| formula | case | theory | remark | defect passivation reaction energy, Cl₂ molecule chemical-potential reference, exothermic negative, EF at midgap of orthorhombic HfO₂ [eV] | passivation reaction energy (negative if exothermic) from HCl, releasing 1/2 H2 (Fermi level at mid-gap of orthorhombic HfO2) [eV] |
|---|---|---|---|---|---|
| an O vacancy with added Cl near the interface of orthorhombic HfO2(100) on amorphous SiO2 | 0.3 Å into the orthorhombic HfO2 from interface 1 | HISS | one site in one model; includes a wider rearrangement of the stack; not checked against measurements | -1.06 | -0.04 |